r2SCAN+rVV10 gives polar Pca2₁ Hf0.5Zr0.5O2 with cation-site fractions of 3.12% Mg and 6.25% Ta (stress-free, one Zr15Hf14Ta2MgO64 SQS, most favourable unconstrained ferroelectric reversal path identified in a cell of 32 f.u.) a transition-state cell volume normalized per cation site of 32.99 Å3 and a calculated E_g (at the transition state) of 4.2 eV. r2SCAN+rVV10 predicts that wurtzite AlN co-doped with Mg (8.33% of cation sites) and Zr (8.33% of cation sites) ((0001) film, +3% biaxial strain, Al40Mg4Zr4N48 SQS cell, homogeneous polarization switching via the h-BN-like structure) has a transition-state cell volume normalized per cation site of 20.09 Å3, a c/a ratio at the saddle point of 1.327 and a calculated E_g (at the transition state) of 2.1 eV. r2SCAN+rVV10 gives polar Pca2₁ Hf0.5Zr0.5O2 with cation-site fractions of 3.12% Ge and 3.12% Ti (fully relaxed, one Hf15Zr15GeTiO64 SQS, uniform shift-across (SA) switching path through Pbcm, O passing through the cation planes) a transition-state cell volume normalized per cation site of 32.38 Å3 and a calculated E_g (at the transition state) of 3.6 eV. r2SCAN+rVV10 gives wurtzite GaN co-doped with Zn (8.33% of cation sites) and Hf (8.33% of cation sites) ((0001) film, +2% biaxial strain, Ga40Zn4Hf4N48 SQS cell, homogeneous polarization switching via the h-BN-like structure) a transition-state cell volume normalized per cation site of 22.61 Å3, a c/a ratio at the saddle point of 1.474 and a calculated E_g (at the transition state) of 1.8 eV. r2SCAN+rVV10 predicts that Tb-doped, O-deficient tetragonal HfO2 (P42/nmc) with Tb on 6.25% of cation sites and compensating vacancies on 1.56% of O sites (σ = 0, single SQS configuration, Hf30Tb2O63) has a cell volume per cation of 33.17 Å3. r2SCAN+rVV10 gives Li-Hf codoped zincblende AlN with 8.33% and 16.7% of the cations replaced, respectively (σ = 0, single SQS configuration, Al36Hf8Li4N48) a cell volume per cation of 22.43 Å3. r2SCAN+rVV10 gives polar Pca2₁ Hf0.5Zr0.5O2 containing Sc on 12.5% of cation sites together with compensating O-site vacancies on 3.12% of O sites ((111) film, +2% biaxial strain, Hf14Zr14Sc4O62 SQS cell, homogeneous polarization switching via the tetragonal phase) (remark: the polar phase is strongly distorted) a transition-state cell volume normalized per cation site of 33.82 Å3 and a calculated E_g (at the transition state) of 4.2 eV. r2SCAN+rVV10 predicts that polar orthorhombic (Pca21) HfO2 with La on 6.25% of the cation sites and compensating vacancies on 1.56% of the O sites ((111) film at +3% biaxial strain, one quasi-random Hf30La2O63 cell, uniform polarization reversal through the tetragonal structure) (remark: the tetragonal structure is no minimum here, so the path may pass by others) has a transition-state cell volume normalized per cation site of 34.71 Å3 and a calculated E_g (at the transition state) of 3.8 eV. r2SCAN+rVV10 gives polar orthorhombic Hf0.75Zr0.25O2 with Ti substituting for 6.25% of the cations (no applied stress, one quasirandom Hf23Zr7Ti2O64 supercell, single-domain homogeneous reversal by way of the T phase (P4_2/nmc)) a transition-state cell volume normalized per cation site of 33.26 Å3 and a calculated E_g (at the transition state) of 3.6 eV. r2SCAN+rVV10 gives Fe-doped wurtzite GaN with Fe on 8.33% of cation sites (stress-free, one Ga44Fe4N48 SQS, most favourable unconstrained ferroelectric reversal path identified in a cell of 48 f.u.) a transition-state cell volume normalized per cation site of 23.24 Å3, a c/a ratio at the saddle point of 1.640 and a calculated E_g (at the transition state) of 1.5 eV. r2SCAN+rVV10 gives polar orthorhombic HfO2 with Ti substituting for 12.5% of the cations ((111) film biaxially strained by 0%, one Hf28Ti4O64 SQS, P reversal in 32 f.u., lowest path found, path unconstrained) (remark: the saddle is unconfirmed) a transition-state cell volume normalized per cation site of 33.90 Å3 and a calculated E_g (at the transition state) of 3.8 eV. r2SCAN+rVV10 predicts that wurtzite GaN co-doped with Zn (16.7% of cation sites) and Si (16.7% of cation sites) ((0001) film, +2% biaxial strain, Ga32Zn8Si8N48 SQS cell, homogeneous polarization switching via the h-BN-like structure) has a transition-state cell volume normalized per cation site of 21.53 Å3, a c/a ratio at the saddle point of 1.502 and a calculated E_g (at the transition state) of 1.8 eV.